DFT-r2SCAN predicts that MgLaPt2Al2 (P-3m1) has a cell parameter a of 4.378 Å, a c-axis length of 7.164 Å, a ρ_calc of 8.481 g cm⁻³ and a mean nearest-neighbour distance of 2.711 Å. DFT (LDA) predicts that Sr₄WSnO₈ (#123) (uniaxial strain ∥ [100]: +1.5%) has a mean density of states in a window of roughly ±0.4 eV centred on E_F of 0.213 states/eV per atom. DFT-PBEsol gives Ba₂AlSiP (#11) a frequency of the lowest Γ-point optical mode (negative values denote imaginary frequencies) of 49.79 cm⁻¹. CHGNet 0.3.0 (machine-learned potential) gives Np (P4/nmm) (remark: doubtful: it relaxed to a cell whose proportions differ from the given one's by over 8%; without LO-TO splitting) a highest Γ-point phonon frequency of 130 cm⁻¹. BEEF-vdW predicts that ordered MnRu₂Sb₀.₂₅As₀.₇₅ (#221) (uniaxial strain ∥ [001]: -2.25%) has a mean density of states in a window of roughly ±0.4 eV centred on E_F of 0.610 states/eV per atom, a spin polarization near the Fermi level of 80.79 %, a maximum spin magnetic moment on a single atom of 3.494 Bohr magnetons, a strain energy per atom of 4.962 meV per atom and a σ (uniaxial, tension positive) of -5.016 GPa. GW (G₀W₀@HSE06) gives C₃H₅NTe₂ (#2) (pressurized to 2 GPa) a calculated band gap E_g of 3.51 eV. PET-OMat-S (machine-learned potential) gives CuAgAl2S3Te (Pm) a transverse sound velocity v_t of the polycrystalline aggregate of 2.085 km s⁻¹ and a Debye temperature from elastic constants of 246.0 K. DFT-PBEsol gives Ca₂Ir₄InGe₃ (#115) a mean density of states in a window of roughly ±0.2 eV centred on E_F of 0.440 states/eV per atom, a modulus of rigidity (Hill average) of 40.68 GPa, a Hill-averaged Young's modulus of 111.4 GPa, a C11 of 183.6 GPa, a C12 of 107.7 GPa and a C13 of 123.1 GPa. DFT-r2SCAN gives CuHg₂ScSe₄ (#8) a ρ_calc of 6.414 g cm⁻³, a mean nearest-neighbour distance of 2.511 Å, a cell parameter a of 15.41 Å, a b-axis lattice constant of 4.277 Å, a c-axis length of 7.225 Å and a conventional-cell β of 116.1 degrees. DFT-r2SCAN predicts that Nb2AlGa (P2/c) has a mean atomic volume of 16.7 Å3/atom. DFT (LDA) gives WV₂S₂Se₄ (#156) (ferromagnetic order) a mean density of states in a window of roughly ±0.4 eV centred on E_F of 0.458 states/eV per atom, a spin polarization near the Fermi level of -3.61 % and a maximum spin magnetic moment on a single atom of 0.592 Bohr magnetons. DFT-r2SCAN gives Pb₂Cd₂SnSe₅ (#2) (pressurized to 2 GPa) a mean atomic volume of 25.6 Å3/atom. DFT-PBEsol predicts that Ru₇Al (#225) ([110]–[001] shear strain: +6.75%) (remark: doubtful) has a mean density of states in a window of roughly ±0.2 eV centred on E_F of 1.113 states/eV per atom and a strain energy per atom of 35.85 meV per atom. mBEEF gives SbBTe (#166) a mean density of states in a window of roughly ±0.2 eV centred on E_F of 0.389 states/eV per atom. PET-OMAD-S (machine-learned potential) predicts that Na2HCl (P4/mmm) has a modulus of rigidity (Hill average) of 15.54 GPa, a Hill-averaged Young's modulus of 38.36 GPa, a C11 of 45.43 GPa, a C12 of 17.60 GPa, a C13 of 9.71 GPa and a C33 of 51.19 GPa. DFT-r2SCAN gives ordered Cs₁.₅Rb₀.₅KSb (#156) a mean atomic volume of 50.2 Å3/atom.